Calculated properties

compound & system & functional & remark & result \\
\hline
bare Ru(0001) surface & reaction [C2H3O2]* + Ru(acac)3 → acac* + [C2H3O2]Ru(acac)2* (Ru(acac)3 = tris(acetylacetonato)ruthenium) at a full inhibitor layer of acetic acid (bound by AcOH → C2H3O2* + ½ H2; 7.6 per nm²), 1.57 nm² supercell & optB88-vdW//r²SCAN+rVV10 & not checked against measurements; a structure isn't fully relaxed; a surface atom is drawn up, over an unknown barrier; from a constrained structure, not a true saddle & TS energy relative to separated reactants 5.06 eV; E_TS − E_IS, with the adsorbed state as initial state (IS) 5.93 eV \\
bare W(110) surface & reaction Mo(MeCp)(CO)2(NO) → O* + C8H7MoNO2* (Mo(MeCp)(CO)2(NO) = dicarbonyl(methylcyclopentadienyl)(nitrosyl)molybdenum) at a full inhibitor layer of butanethiol (bound by BuSH → C4H9S* + ½ H2; 6.1 per nm²), less one molecule per cell,, 1.48 nm² supercell & r²SCAN+rVV10 & not checked against measurements; from a constrained structure, not a true saddle; the inhibitors move aside, over an unknown barrier; the reference layer relaxed to a lower form; the top may be a constrained point on the way into the layer & TS energy relative to separated reactants 1.03 eV \\
amorphous SiO2 with 4.1 OH per nm² & reaction O-[C10H23Si]* + HfCp(NMe2)3 → O-Hf(C5H5)(NMe2)2* + [C10H23Si]NMe2 (HfCp(NMe2)3 = (cyclopentadienyl)tris(dimethylamido)hafnium) at a full inhibitor layer of (dimethylamino)dimethyl(octyl)silane (bound by SiMe2(nOct)(NMe2) + H* → SiC10H23* + C2H7N; 2.8 per nm²), 1.45 nm² cell & rev-vdW-DF2//r²SCAN+rVV10 & not checked against measurements; a higher saddle may lie on the way; an unconfirmed saddle; one patch of a glass that a learned potential made; the slab has a lower form & TS energy relative to separated reactants 2.84 eV; E_TS − E_IS, with the adsorbed state as initial state (IS) 3.84 eV \\
a-HfO₂ with an OH site density of 6.7 sites/nm² & reaction O-[C4H12NSi]* + Hf(OiPr)4 → O-Hf(OiPr)3* + [C4H12NSi]OiPr (Hf(OiPr)4 = tetraisopropoxohafnium) at a full inhibitor layer of bis(dimethylamino)dimethylsilane (bound by SiMe2(NMe2)2 + H* → SiC4H12N* + C2H7N; 1.7 per nm²), 1.19 nm² supercell & rev-vdW-DF2//r²SCAN+rVV10 & not checked against measurements; one patch of a glass that a learned potential made & TS energy relative to separated reactants 1.25 eV; ΔE_r for forming the adsorbed products from the non-interacting reactants -0.67 eV; reaction energy including product desorption, relative to the separated reactants -0.14 eV \\
bare (100) face of TiN & reaction Ru(tmm)(CO)3 → Ru(tmm)(CO)2* + CO* (Ru(tmm)(CO)3 = tricarbonyl(trimethylenemethane)ruthenium) at a full inhibitor layer of butylsilane (bound by SiH3(nBu) → SiC4H11* + ½ H2; 5.6 per nm²), less one molecule per cell,, 1.78 nm² supercell & optB88-vdW//r²SCAN+rVV10 & not checked against measurements; an unconfirmed saddle & TS energy relative to separated reactants 1.31 eV; E_TS − E_IS, with the adsorbed state as initial state (IS) 2.02 eV; change in transition-state energy due to the inhibitor (inhibited − uninhibited, most favorable site on each) 1.88 eV \\
bare Cu(111) surface & reaction C8H18O3P* + H2 → OctPO3H2 + H* at a full inhibitor layer of octylphosphonic acid (bound by OctPO3H2 → PC8H18O3* + ½ H2; 5.4 per nm²), 1.48 nm² supercell & r²SCAN+rVV10 & this method missed its lab check on layers' densities and losses; a higher saddle may lie on the way & TS energy relative to separated reactants 0.91 eV; largest local barrier along the path, from an on-path minimum 0.67 eV \\